Formula & Functional & Unrelaxed work of separation [J/m²] & Spacing [Å] & Work function of the contact [eV] & Change of vacuum level on adding the sheet [eV] \\
\hline
TiN(100)/monolayer SnS junction & r²SCAN+rVV10 & 0.655 & 2.977 & 2.796 & 0.517 \\
Sn(101)/monolayer GaSe junction & r²SCAN+rVV10 & 0.287 & 3.386 & 4.141 & -0.049 \\
Ta$_2$Se/monolayer SnSe$_2$ junction & r²SCAN+rVV10 & 0.436 & 3.042 & 3.747 & 1.422 \\
PdTe$_2$/monolayer ZrS$_3$ junction & r²SCAN+rVV10 & 0.288 & 3.387 & 4.792 & 0.069 \\